| Compound | System | Method | Remark | Result |
|---|---|---|---|---|
| Ir(PF3)2 adsorbed on Si-terminated IrSi(011) (axes b < a < c) | - | rev-vdW-DF2 | - | shortest adsorbate-to-substrate Ir–Si bond distance 2.33 Å; nearest-neighbour distance from adsorbate Ir to surface Ir 2.78 Å; intra-adsorbate Ir–P bond length 2.19 Å; r_max(F–P), adsorbate-internal bonds 1.58 Å |
| Ir(CH3C(O)CC(CH3)O)(acac)2 adsorbed on Ir(111) precovered with 15.5 Si per nm² | 1.61 nm² cell, acac: acetylacetonate | rev-vdW-DF2 | an adsorbed state may be short-lived | shortest adsorbate-to-substrate Ir–Si bond distance 2.19 Å; shortest adsorbate-to-substrate C–Si bond distance 1.89 Å; shortest adsorbate-to-substrate O–Si bond distance 1.70 Å; longest C-C bond length in the adsorbate 1.57 Å; r_max(Ir–O), adsorbate-internal bonds 2.29 Å; r_max(C–O), adsorbate-internal bonds 1.48 Å |